Simulation summary

Compound; Case; Functional; Remark; O 1s BE (vs. E_vac of the adsorbate-free surface, one-point calibration to experiment) [eV]; XPS chemical shift of O 1s from the substrate component [eV]
HfO2(-111) (monoclinic, hydroxylated, 2.3 terminal OH + 2.3 bridging OH + 2.3 H2O per nm²); "surface O atom (bonded to 3 Hf, and to O of the adsorbate; 1.7 Å below the adsorbate-free surface's top heavy atom) beside adsorbed atomic O, surface coverage 0.76 nm⁻²"; HSE06 ΔSCF on r2SCAN+rVV10 geometries; "its lab check passed, but had no case like this; less sure, as electrons probably drifted into a level that the hole pulls down"; 537.26; 2.54
α-cristobalite SiO2(101) with 4.9 single silanols per nm²; "O atom (in C4H10AlO3; bonded to O and C; accepting an H bond from O) of the adsorbed product of the step O-AlEt2* + O3 → O-AlEt(CH2CH2-OOOH)* (earlier: AlEt3 monomer binds at O-H and loses Et as C2H6), coverage 0.61 per nm²"; HSE06 ΔSCF on r2SCAN+rVV10 geometries; "its lab check passed, but had no case like this; the product may have lower forms; less sure, as electrons probably drifted into a level that the hole pulls down"; 539.00; 1.05